First-principles data

Crystal  Symmetry  System  Theory  Remark  Result
rhombohedral ordered AlP<sub>0.4</sub>As<sub>0.6</sub>  R3m  +0.5% biaxial strain in the (0001) plane  PBE  -  atomic volume 22.6 Å^3/atom
WC-type TaAs  -  -  PBEsol  -  atomic volume 17.1 Å^3/atom
orthorhombic ordered Ge<sub>0.5</sub>Si<sub>0.5</sub>O<sub>2</sub>  Cmmm  +2.25% shear strain between [001] and [100]  rigid-ion Morse (force field)  -  strain-induced change in total energy 3.005 meV/atom; shear stress 4.827 GPa
tetragonal SnZnO<sub>2</sub>  P4mm  -  vdW-DF  -  m<sub>h</sub>* (harmonic average over directions) 2.242 mₑ
tetragonal WSe<sub>3</sub>  P-42<sub>1</sub>m  -0.8% biaxial strain in the (001) plane  HSE06  -  calculated smallest direct gap 0.982 eV
rhombohedral AlYN<sub>2</sub>  R-3m  -  WC  -  calculated VBM–CBM gap 0.59 eV
cubic CdLi<sub>3</sub>  Fm-3m  +0.75% uniaxial strain along [111]  PET-OMAD-S (machine-learned potential)  -  atomic volume 17.8 Å^3/atom
AlBi2FeO6  R3, no. 146  [0001] axis strained uniaxially by +1%  PW91  doubtful  m<sub>h</sub>* (harmonic average over directions) 4.703 mₑ
GaVTe4  P2/m  -0.5% uniaxial strain along [001]  PW91  -  net magnetization 0.00 μB per atom
BaPbP  P-6m2  -  MACE-MPA-0 (machine-learned potential)  -  atomic volume 32.0 Å^3/atom
orthorhombic AlCu<sub>2</sub>Co  Immm  +0.75% biaxial strain in the (001) plane  PBEsol  -  unit cell dimension a 2.806 Å; b 4.022 Å; c-axis length 8.259 Å; mass density 7.591 g/cm^3; average distance from each atom to its closest neighbor 2.452 Å; minimum first-shell distance around Cu 2.452 Å
La2S2Te  I4/mmm  -  PBEsol  -  atomic volume 29.0 Å^3/atom
triclinic ordered Hf<sub>0.75</sub>Zr<sub>0.25</sub>O<sub>2</sub>  P-1  -  PBE  -  ΔH<sub>f</sub> -3.49 eV per atom
rhombohedral Ta<sub>3</sub>MnLi<sub>2</sub>O<sub>8</sub>  R3m  -  r²SCAN  -  net magnetization 0.32 μB per atom
La2ScV  Pmm2  -  PBEsol  -  net magnetization 0.76 μB per atom
orthorhombic Co<sub>3</sub>Fe  Pmmm  -1% uniaxial strain along [010]  PBEsol  -  longest Fe bond length in the first coordination shell 2.478 Å; avg. transverse strain ε<sub>T</sub> 0.400 %
cubic ReO<sub>3</sub>  -  -1% uniaxial strain along [001]  MACE-MPA-0 (machine-learned potential)  -  lowest optical-branch frequency at the BZ center (negative for an imaginary mode) 219.5 cm^-1
Cu3Au-type Cu<sub>3</sub>Pd  -  on the lattice of AuCu3  PBEsol  -  incompressibility 136 GPa
sulvanite-type NbCu<sub>3</sub>S<sub>4</sub>  -  -  PBEsol  -  Hill-averaged Poisson ratio 0.245; longitudinal acoustic velocity (polycrystalline average) 4.410 km s⁻¹; S-wave velocity of the polycrystalline material 2.563 km s⁻¹; Debye temperature derived from elastic moduli 312.1 K
Sn3SiO8  R-3  +3% biaxial strain in the (10-10) plane, other dimensions held  HSE06@PBE  -  calculated VBM–CBM gap 1.40 eV
tetragonal ZnLi<sub>6</sub>O<sub>4</sub>  P4<sub>2</sub>/nmc  -  PBE  -  atomic volume 9.2 Å^3/atom
orthorhombic ZnHgCdSe<sub>3</sub>  Imm2  -1.5% uniaxial strain along [100]  PBEsol+D3(BJ)+U  doubtful: the gap is so narrow that the bands may be crossed or inverted  calculated VBM–CBM gap 0.09 eV
CoCl<sub>2</sub>  -  freestanding sheet, -1.5% uniaxial strain along a shortest lattice vector  r²SCAN  -  E<sub>vac</sub> − E<sub>CBM</sub> 5.39 eV
orthorhombic GeTi<sub>2</sub>O<sub>6</sub>  C222  -  MACE-MPA-0 (machine-learned potential)  without LO-TO splitting  top zone-centre optical mode 925 cm^-1